HSE06 hybrid DFT predicts that Cu2MgSiTe4 in I-42m, tetragonal has a theoretical minimum direct band gap of 1.62 eV and a theoretical band-gap energy (incl. SOC) of 1.34 eV.
HSE06 hybrid DFT gives δ-LiV2O5 a theoretical minimum direct band gap of 1.24 eV.
HSE06 hybrid DFT predicts that BiCdO3 in R3, rhombohedral has a theoretical minimum direct band gap of 2.41 eV.
HSE06 hybrid DFT gives BaGd2MgO5 in Immm, orthorhombic a theoretical minimum direct band gap of 4.37 eV and a theoretical band-gap energy (incl. SOC) of 4.36 eV.
HSE06 hybrid DFT gives BaLaCuSe3 in Pnma, orthorhombic a theoretical minimum direct band gap of 1.94 eV.
HSE06 hybrid DFT predicts that CuPS in Pnma has a theoretical minimum direct band gap of 0.73 eV, a density ρ of 3.98 g/cm^3 and a decomposition energy ΔEd (compound minus competing phases) of 20 meV/atom.
HSE06 hybrid DFT predicts that LiCd2InS4 in Pmn21, orthorhombic has a theoretical minimum direct band gap of 2.78 eV and a theoretical band-gap energy (incl. SOC) of 2.76 eV.
HSE06 hybrid DFT predicts that Na2Sn2Se3 in I213, cubic has a theoretical minimum direct band gap of 1.40 eV and a theoretical band-gap energy (incl. SOC) of 1.20 eV.
HSE06 hybrid DFT predicts that Nd3MoO7 in P212121, orthorhombic (remark: 4f levels left out) has a theoretical minimum direct band gap of 2.15 eV and a theoretical band-gap energy (incl. SOC) of 1.95 eV.
HSE06 hybrid DFT gives orthorhombic CaZrO3 in Pnma, orthorhombic a theoretical minimum direct band gap of 5.68 eV, a density ρ of 4.64 g/cm^3 and a decomposition energy ΔEd (compound minus competing phases) of -20 meV/atom. In experiments on CaZrO3 (Pnma), the density is 4.621 g/cm³ (perovskite type, X-ray cell volume).
HSE06 hybrid DFT predicts that RbSbTe2 in R-3m has a theoretical minimum direct band gap of 1.64 eV and a theoretical band-gap energy (incl. SOC) of 0.99 eV.
HSE06 hybrid DFT predicts that Ag2BeSiTe4 in I-4, tetragonal has a theoretical minimum direct band gap of 1.83 eV and a theoretical band-gap energy (incl. SOC) of 1.50 eV.